Computed values

With hybrid DFT (HSE06), we obtain for oxygen incorporated on the nitrogen sublattice paired with oxygen incorporated on the nitrogen sublattice (O_N–O_N) in AlN (charge +1, spin 1/2, about Cs symmetry, nucleus: Al with 4 N at 1.88 to 1.90 Å, 3.12 Å from the atom with the most spin) (remark: this charge is never the stable one; the isotropic part lacks core polarization) a principal ²⁷Al hyperfine value (smallest in size) of 23.7 MHz, a principal ²⁷Al hyperfine value (middle in size) of 23.7 MHz and a principal ²⁷Al hyperfine value (largest in size) of 28.2 MHz.